- YNb2N4 (space group Cmcm, orthorhombic): DFT (r2SCAN) number of electrons in occupied 4d states per Y atom 1.4, occupied Y 4d band center relative to the Fermi level -4.36 eV, number of electrons in occupied 4d states per Nb atom 3.0, occupied Nb 4d band center relative to the Fermi level -4.94 eV, number of electrons in occupied 2p states per N atom 4.1, occupied N 2p band center relative to the Fermi level -4.33 eV